{"compound": "Ti5MoBi2", "space_group": "I4/mmm, #139", "system": "substitutional hafnium on the titanium site (14-fold site), 1/20 substitution", "method": "HSE06", "DOS near EF (about ±0.4 eV) [states/eV per atom]": 0.678}
{"compound": "NiAg5Au2In16", "space_group": "I222", "method": "r2SCAN", "remark": "doubtful: the k-mesh, or the interpolation on it, may be too coarse", "length of lattice vector a [Å]": 9.547, "b lattice parameter [Å]": 9.571, "cell length c [Å]": 11.50}
{"compound": "Zr2Ru3NiSi2Ge", "space_group": "Amm2, #38", "method": "r2SCAN", "formation enthalpy [eV/atom]": -0.64}
{"compound": "AlBAs2", "space_group": "P-4m2", "system": "(100) surface, 12.8 Å film", "method": "PET-OMat-S (machine-learned potential)", "γ_surf [J m⁻²]": 0.70}
{"compound": "Al4PAsSb2", "space_group": "P3m1, #156", "method": "HSE06", "calculated energy band gap [eV]": 1.00}
{"compound": "cubic Rb2TiF6", "space_group": "Fm-3m, #225", "system": "neutral native titanium interstitial, 36-atom supercell", "method": "r2SCAN", "maximum displacement of a host atom from its unrelaxed position [Å]": 0.247}
{"compound": "Hf3Se4Te2", "space_group": "C2/m", "system": "sheet, 1 layer", "method": "TM", "conduction band minimum below the vacuum level [eV]": 4.82}
{"compound": "TeOSe", "space_group": "P2_1/m, #11", "system": "neutral missing tellurium atom, 24-site supercell, all Δμ = 0 relative to the elemental phases", "method": "r2SCAN+D3(BJ)-ATM", "remark": "doubtful: the cell's symmetry or starting geometry may have kept it from a lower structure", "energy of formation [eV]": 2.67}
{"compound": "Fe5PtPd4(110) surface", "space_group": "P4/mmm, #123", "system": "7.6 Å thick", "method": "HISS", "remark": "doubtful: the k-mesh, or the interpolation on it, may be too coarse", "E_vac − EF [eV]": 4.38}
{"compound": "Ca2PtZn3Ga4", "space_group": "P-4m2, #115", "system": "neutral gallium-on-calcium antisite defect, 30-atom supercell", "method": "BLYP", "DOS near EF (about ±0.4 eV) [states/eV per atom]": 0.420}
{"compound": "PbBi2O6", "space_group": "P-31m, #162", "method": "MACE-MPA-0 (machine-learned potential)", "V/N [Å³/atom]": 16.7}
{"compound": "Ba2GaAsO", "space_group": "P-1", "system": "neutral Ga interstitial, 30-atom cell, from the pure elements", "method": "PET-OMat-S (machine-learned potential)", "energy of formation [eV]": 1.45}
{"compound": "Sn3Se4", "space_group": "C2/m", "system": "(001) surface, 12.4 Å film", "method": "HSE06", "calculated minimum direct band gap [eV]": 0.393}
{"compound": "SrBi2O6", "space_group": "P-31m", "system": "Ru substituting for Bi, 25% Ru", "method": "r2SCAN+SOC", "M_tot per cell [Bohr magnetons]": 2.989, "maximum spin magnetic moment on a single atom [Bohr magnetons]": 1.966, "magnitude of the largest atomic orbital magnetic moment [Bohr magnetons]": 0.026}
{"compound": "NbNiSn", "space_group": "F-43m", "system": "(110) surface, 8.4 Å film", "method": "r2SCAN", "E_vac − EF [eV]": 4.75}
{"compound": "Rb2LiTiCl6", "space_group": "P-3m1, #164", "system": "neutral native rubidium interstitial, 30-atom supercell", "method": "PBEsol", "calculated widest band gap in the vicinity of the Fermi level [eV]": 2.963, "calculated HOMO-LUMO energy gap ΔEHL [eV]": 0.000}
{"compound": "Zr5CN4(010) surface", "space_group": "Immm, #71", "system": "9.1 Å thick", "method": "AM05", "DOS near EF (about ±0.2 eV) [states/eV per atom]": 0.324}
{"compound": "CaPdCuGa(11-20) surface", "space_group": "R3m, #160", "system": "4.3 Å thick", "method": "r2SCAN+SOC", "remark": "doubtful: it includes the strain energy of another functional's geometry", "γ_surf [J m⁻²]": 1.05}
{"compound": "Zr5SnSb2", "space_group": "C2/c", "method": "N12", "DOS near EF (about ±0.4 eV) [states/eV per atom]": 0.820}
{"compound": "La3Pt3P2", "space_group": "Cmcm, #63", "method": "rev-vdW-DF2", "DOS near EF (about ±0.4 eV) [states/eV per atom]": 0.479}
{"compound": "Au2Sn3(0001) surface", "space_group": "P6_3/mmc, #194", "system": "13.1 Å thick", "method": "r2SCAN", "γ_surf [J m⁻²]": 0.54}
{"compound": "Au3Ag4In2", "space_group": "C2/m, #12", "method": "PET-OMat-S (machine-learned potential)", "lowest zone-centre optic mode frequency (negative when imaginary) [cm^-1]": 43.38}
{"compound": "Fe2O3", "space_group": "R-3c, #167", "system": "substitutional bromine on the oxygen site, 1/24 substitution", "method": "SOGGA", "remark": "doubtful: it includes the strain energy of another functional's geometry", "substitution energy E_sub [eV]": 7.61}
{"compound": "BaTi2Nb2O6", "space_group": "P4/mmm, #123", "system": "neutral native oxygen interstitial, 33-site supercell, all Δμ = 0 relative to the elemental phases", "method": "r2SCAN", "energy of formation [eV]": -3.78}
{"compound": "Mg5Ag4Cu", "space_group": "P4/mmm, #123", "system": "substitutional indium on the silver site (8-fold site), 1/16 substitution", "method": "AM05", "remark": "doubtful: it includes the strain energy of another functional's geometry", "substitution energy E_sub [eV]": 0.40}
{"compound": "Pt3PdCoNiSi6", "space_group": "Pm, #6", "method": "r2SCAN", "V/N [Å³/atom]": 13.4}
{"compound": "SrBiO3", "space_group": "C2/c, #15", "system": "substitutional arsenic on the bismuth site (site 2 of 2), 1/8 substitution", "method": "rev-vdW-DF2", "remark": "doubtful: it includes the strain energy of another functional's geometry", "substitution energy E_sub [eV]": -0.36}
{"compound": "PbAt2", "space_group": "R-3m", "system": "sheet, 3 layers", "method": "HSE06", "calculated energy band gap [eV]": 2.33}
{"compound": "HfZrAsP", "space_group": "R3m, #160", "method": "PBEsol", "formation enthalpy [eV/atom]": -1.31}
{"compound": "Bi12As4SbS23", "space_group": "Cm", "method": "HSE06", "calculated widest band gap in the vicinity of the Fermi level [eV]": 0.656, "calculated HOMO-LUMO energy gap ΔEHL [eV]": 0.283, "maximum spin magnetic moment on a single atom [Bohr magnetons]": 0.290}
{"compound": "Na3H2I(100) surface", "space_group": "Immm, #71", "system": "8.6 Å thick", "method": "PBEsol", "calculated energy band gap [eV]": 3.61}
{"compound": "CsKMgSnS4", "space_group": "I222, #23", "method": "GAM", "calculated energy band gap [eV]": 2.70}